Simulation summary

| compound | symmetry | system | theory | result |
|---|---|---|---|---|
| Sn4GeSeTe4 | R3m | +2.4% biaxial strain in the (0001) plane | PBEsol | strain normal to the (0001) plane -2.628 % |
| TaO2 | Pa-3 | - | MACE-MPA-0 (machine-learned potential) | shear modulus (Hill average) 66.73 GPa; Young's modulus (Hill average) 186.1 GPa; elastic constant C11 411.2 GPa; elastic constant C12 233.0 GPa; elastic constant C44 54.93 GPa; Poisson's ratio (Hill average) 0.394 |
| ScNbO4 | P-4m2 | at p = 15 GPa | PBEsol | volume 10 Å³ per atom |
| Sb2SSeTe | R3m | - | PBE+D3(BJ) | formation energy -0.2 eV per atom |
| NiSnO3 | R-3 | - | PBEsol | magnetic moment 0.0 μB per atom |
| Al2PAs | R3m | +3% (0001) biaxial strain | GW (G₀W₀@PBEsol) | calculated band gap 1.9 eV |
| Cs2LiBiCl6 | Fm-3m | at p = 4 GPa | r2SCAN+rVV10+SOC | volume 26 Å³ per atom |
| ZrMoCN | P3m1 | ε_[0001] = +1.5%, uniaxial | r2SCAN | lattice constant a 3.076 Å; lattice constant c 5.714 Å; density 7.561 g/cm³; mean distance to the nearest neighbour 2.232 Å; shortest distance from C to its first shell of neighbours 2.182 Å; longest distance from C to its first shell of neighbours 2.377 Å |